Computed values

formula & symmetry & system & method & remark & Si-29 contact hyperfine constant [MHz] & axial component b of the ²⁹Si hyperfine tensor (A∥ = a + 2b) [MHz] \\
\hline
diamond cubic Si & Fd-3m & Ir on Si's site, charge 0, spin 1/2, about C3v symmetry, nucleus: Si with 4 Si at 2.35 to 2.36 Å, 6.01 Å from the atom with the most spin, mean of 3 alike & DD-PBE0 on HSE06 geometries & the isotropic part lacks core polarization & -17.4 & -2.15 \\